Q: What does rev-vdW-DF2 give for IrCl3 on B-precovered Ir(111) (21.3 B/nm²) (slab area 1.03 × 10⁻¹⁴ cm² per cell) (remark: the surface itself rearranges; it may split as it lands; the search may have missed a lower arrangement of the layer)?
A: The shortest bond from adsorbate Ir to surface B is 2.00 Å, the shortest bond from adsorbate Ir to surface Ir is 2.82 Å, the shortest bond from adsorbate Cl to surface B is 1.88 Å and the longest Ir-Cl bond length within the adsorbate is 2.74 Å.